Calculated properties

1. HCl-adsorbed α-quartz SiO2(0001) (3.5 molecules/nm², initially bare with Si–O–Si termination), reaction HCl(g) → HCl(surface, split or whole), cell area 1.44 nm²: rev-vdW-DF2//r2SCAN+rVV10 (remark: not checked against measurements; a rebuilt layer, which a real surface needn't reach) mean differential reaction energy over the coverage step from 2.8 per nm² to this coverage -0.86 eV
2. an O vacancy with added 2 H near the interface of amorphous SiO2 on β-Ga2O3(-201), 1.0 Å into the β-Ga2O3 from interface 1: DFT (r2SCAN) (remark: one site in one model; includes a wider rearrangement of the stack; its depth differs with its charge; not checked against measurements) binding energy (positive if bound) relative to 2 separate atoms of interstitial H 5.9 Å into the amorphous SiO2 (Fermi level at mid-gap of β-Ga2O3) 0.15 eV
3. InAlP2 in P-4m2, As on P's site, with the pure elements as reservoirs: r2SCAN with HSE06 band edges (remark: not checked against measurements) defect formation enthalpy with the Fermi energy at midgap 0.15 eV, most stable charge state with the Fermi level at midgap 0.00 e
4. SiHCl3 adsorbate on the Si termination of CoSi2(111) with an existing PF3 adlayer (1.8 PF3 nm⁻²), A = 1.12 nm²: rev-vdW-DF2 d(Cl–Si) in the adsorbate 2.05 Å, d(Si–H) in the adsorbate 1.48 Å
5. reaction Al(dmap)I2* → Al(dmap)I* + I* on Al/Cu-terminated η2-CuAl(001) (axes b < c < a), dmap: 1-dimethylamino-2-propoxide: harmonic transition-state theory on r2SCAN+rVV10//rev-vdW-DF2 (remark: the same calculation in rev-vdW-DF2 missed its lab check on barriers) base-10 logarithm of the forward reaction rate constant in s⁻¹ at 200 °C 8.3, base-10 logarithm of the forward reaction rate constant in s⁻¹ at 300 °C 9.1, base-10 logarithm of the forward reaction rate constant in s⁻¹ at 400 °C 9.6, log10 kb (s⁻¹ per site, unit coverages) at 300 °C 7.8, log₁₀ of the surface reaction probability per collision from the gas phase at 300 °C 0.0
6. uncovered GaAs(110) surface, reaction H2 → H* + H* (dissociative adsorption), surface supercell of 1.35 nm²: ωB97M-V//r2SCAN+rVV10 (remark: not checked against measurements) pre-reaction adsorption energy, negative when bound -0.12 eV, reaction energy ΔE, separated reactants → product 0.31 eV, reaction energy ΔE, separated reactants → product, at the most favorable site found -0.23 eV
7. reactant complex of the gas-phase abstraction Ru(cymene)(chd) + CH3 → Ru(cyclo[CH2CHCHCHCHCH])(cymene) + CH4, doublet; chd: 1,3-cyclohexadiene, cymene: p-cymene: ωB97X-D3(BJ) entropy relative to the separated reactants at 298 K and 1 bar -104.5 J/(mol K), sum of Hirshfeld charges on the atoms of the first reactant -0.01 e, sum of atomic spin populations over the first reactant 0.03
8. an antiparallel bilayer of MgBr2 on SnSe2 sliding from AbC AcB to AbC BaC stacking, sites lettered from the bottom, anions in capitals, strained to a common lattice: DFT (LDA) (remark: not checked against measurements) lattice constant 3.765 Å, change in the electrostatic potential rise from the vacuum below to the vacuum above -16.2 mV, out-of-plane 2D switchable polarisation (magnitude of ΔPz/2) 0.072 pC/m, sliding energy barrier per unit cell out of AbC AcB stacking 13.54 meV per unit cell, ΔEb/A for sliding out of AbC AcB stacking 1.103 meV/Å², sliding energy barrier per unit cell out of AbC BaC stacking 10.95 meV per unit cell